Simulation summary

r²SCAN run on 4H-Ge (P6_3/mmc), (10-11) facet, film thickness: 7.6 Å, termination: H finished: surface energy γ relative to the bulk crystal and gas-phase H2 = 0.434 J m-2
HSE06 run on W2N3 (Cm), neutral tungsten self-interstitial, 30-atom cell, W-rich growth conditions (remark: doubtful: it includes the strain energy of another functional's geometry) finished: energy of formation = 1.86 eV
r2SCAN+rVV10 run on SnS (Amm2), chlorine dopant on a sulfur site (4-fold site), 1 out of 12 finished: electronic DOS in a window of about ±0.4 eV centered on the Fermi energy = 0.147 states/eV per atom
PBEsol run on MgBiO3 (R-3), (11-20) surface, 5.6 Å film finished: surface energy = 0.59 J m-2
r2SCAN+SOC run on AuInTe2 (I-42m), (001) facet, 20.7 Å thick layer finished: surface energy = 0.09 J m-2
PBEsol run on TiMo4 (R-3m), (0001) facet, 9.1 Å thick layer finished: surface energy = 3.08 J m-2
TM run on L12 Ag3In finished: electronic DOS in a window of about ±0.4 eV centered on the Fermi energy = 0.321 states/eV per atom
r2SCAN+D3(BJ) run on La2SnO (P4/nmm) finished: formation energy = -2.11 eV/atom
r2SCAN+rVV10 run on MnO2 (Fd-3m), (001) facet, 6.0 Å thick layer (remark: not the ground state) finished: max. atomic spin moment m_s = 2.675 Bohr magnetons
PBEsol run on InAlO3 (Pnma), (100) facet, 10.5 Å thick layer finished: calculated min. direct gap = 1.793 eV
LDA run on NbAuAl (P-6m2), (11-20) facet, 6.6 Å thick layer (remark: doubtful: the smearing may have much effect on the result) finished: work function = 4.54 eV
r²SCAN run on Pd3Au2Al (C2/m) finished: electronic DOS in a window of about ±0.4 eV centered on the Fermi energy = 0.274 states/eV per atom
r²SCAN run on Sc6Sn2O (P-3m1), (0001) surface, 10.2 Å film finished: surface energy = 1.29 J m-2
rVV10 run on ordered ZnS0.5Se0.5 (Cm), neutral vacant selenium site (site 1 of 3), pure-element reservoirs, 36-atom supercell (remark: doubtful: it includes the strain energy of another functional's geometry) finished: energy of formation = 2.98 eV
PET-OMat-S (machine-learned potential) run on PtPdIn (C2/m) finished: arithmetic mean of the Voigt and Reuss shear moduli = 46.05 GPa, Young's modulus E in the Hill approximation = 125.1 GPa, ν_H = 0.359, v_L (polycrystal) = 3.935 km s⁻¹, transverse wave speed c_T in a polycrystalline solid = 1.846 km s⁻¹, θ_D^el = 240.4 K
PBEsol run on Na2WO4 (I4_1/amd), tantalum dopant on a tungsten site, 1 out of 4 finished: net μ_spin per cell = 0.999 Bohr magnetons, max. atomic spin moment m_s = 0.184 Bohr magnetons